Computed values

MnCoAgSn (F-43m), +0.8% uniaxial strain along [111]; SevenNet-l3i5 (machine-learned potential); volume: 16 Å³ per atom